r²SCAN+rVV10 predicts that a single Cu adatom on bare θ-TaN(0001), ending in Ta (remark: this method missed its lab check on barriers; the slab's magnetism may be an artefact) has a hopping diffusion barrier in the easiest direction of 0.181 eV.

DFT-PBEsol gives a single copper adatom on Ta(110) whose surface layer is a quarter Ag (remark: not checked against measurements; the added element's arrangement is assumed) a hopping diffusion barrier in the easiest direction of 0.596 eV and a barrier for exchange with a surface atom of 0.920 eV.

r²SCAN+rVV10 gives a single Mo adatom on Si(100)-(2×1), with one Cl on each dimer atom (remark: this method missed its lab check on barriers; the search for paths was incomplete; the adatom is metastable, as it's lower once it enters or rearranges the surface; it may sink or react before it hops; a saddle lies slightly off the traced path; it lies within the top layers, so is no ordinary adatom; assumes that the spin changes freely along the path) a hopping diffusion barrier in the easiest direction of 0.942 eV and a hopping diffusion barrier in the second easiest direction of 1.024 eV.

HSE06//r²SCAN+rVV10 predicts that a single adatom of W on a one-layer-thick MoS₂ sheet (remark: the same calculation in r2SCAN+rVV10 missed its lab check on barriers; the adatom is metastable, as it's lower once it enters or rearranges the surface; it may sink or react before it hops; assumes that the spin changes freely along the path) has a hopping diffusion barrier in the easiest direction of 0.439 eV.

DFT-PBEsol predicts that a single Cu adatom on a single pseudomorphic layer of Nb on W(110) (remark: not checked against measurements; the added element's arrangement is assumed) has a hopping diffusion barrier in the easiest direction of 0.262 eV.

r²SCAN+rVV10 gives a single Ru adatom on Ru(0001) under 3% biaxial tensile strain (remark: not checked against measurements) a hopping diffusion barrier in the easiest direction of 0.567 eV.

r²SCAN+rVV10 predicts that Sb_1 on Cu(100) (remark: this method missed its lab check on barriers) has a hopping diffusion barrier in the easiest direction of 0.694 eV and a barrier for exchange with a surface atom of 1.000 eV.

DFT-PBEsol gives a single W adatom on a single pseudomorphic layer of Ag on Mo(110) (remark: not checked against measurements; the clean slab's structure differs between functionals; the added element's arrangement is assumed) a hopping diffusion barrier in the easiest direction of 0.393 eV and a barrier for exchange with a surface atom of 0.767 eV.

RPBE gives Cu_1 on Pd(100) (remark: the same calculation in r2SCAN+rVV10 missed its lab check on barriers; the slab's magnetism may be an artefact) a hopping diffusion barrier in the easiest direction of 0.609 eV and a barrier for exchange with a surface atom of 0.756 eV.

RPBE predicts that a single Cl adatom on Pt(111) (remark: the same calculation in r2SCAN+rVV10 missed its lab check on barriers) has a hopping diffusion barrier in the easiest direction of 0.162 eV.

r²SCAN+rVV10 gives a single Cu adatom on Ir(111) under 3% of biaxial compression (remark: not checked against measurements) a hopping diffusion barrier in the easiest direction of 0.151 eV.

RPBE predicts that a single Nb adatom on bare TiN(100) (remark: the same calculation in r2SCAN+rVV10 missed its lab check on barriers; the program warned about an electronic state) has a hopping diffusion barrier in the easiest direction of 0.332 eV.

DFT-PBEsol predicts that one Rh adatom on Rh(111) with substitutional Au at x = 0.25 in the first atomic layer (remark: not checked against measurements; functionals disagree on its spin; the added element's arrangement is assumed) has a hopping diffusion barrier in the easiest direction of 0.728 eV.

r²SCAN+rVV10 predicts that a single Ti atom adsorbed on Ti(0001) (remark: this method missed its lab check on barriers) has a hopping diffusion barrier in the easiest direction of 0.262 eV.

r²SCAN+rVV10 gives a single adatom of Pt on a one-layer-thick WSe₂ sheet (remark: this method missed its lab check on barriers) a hopping diffusion barrier in the easiest direction of 0.599 eV.

RPBE predicts that a single Ru adatom on fcc Co(100) (remark: the same calculation in r2SCAN+rVV10 missed its lab check on barriers) has a hopping diffusion barrier in the easiest direction of 0.777 eV and a barrier for exchange with a surface atom of 1.018 eV.

rev-vdW-DF2 predicts that a C monomer on bare GaN(101̄0) (remark: the same calculation in r2SCAN+rVV10 missed its lab check on barriers; the adatom is metastable, as it's lower once it enters or rearranges the surface) has a hopping diffusion barrier in the easiest direction of 2.533 eV and a hopping diffusion barrier in the second easiest direction of 3.113 eV.

r²SCAN+rVV10 gives an individual Ag adatom on monolayer graphene (remark: this method missed its lab check on barriers) a hopping diffusion barrier in the easiest direction of 0.002 eV.

RPBE gives a single Ti adatom on clean tetragonal W₂N(001) (β-Mo₂N structure) (remark: the same calculation in r2SCAN+rVV10 missed its lab check on barriers; the adatom is metastable, as it's lower once it enters or rearranges the surface; the surface is metastable, as it has a lower form) a hopping diffusion barrier in the easiest direction of 0.812 eV.

RPBE predicts that Fe_1 on Ni(111) (remark: the same calculation in r2SCAN+rVV10 missed its lab check on barriers) has a hopping diffusion barrier in the easiest direction of 0.091 eV.

r²SCAN+rVV10 gives Gd_1 on Ag(111) (remark: this method missed its lab check on barriers) a hopping diffusion barrier in the easiest direction of 0.034 eV.

r²SCAN+rVV10 predicts that a Cu monomer on bare RuAl(110) (remark: this method missed its lab check on barriers; the program warned about an electronic state; the slab's magnetism may be an artefact) has a hopping diffusion barrier in the easiest direction of 0.373 eV.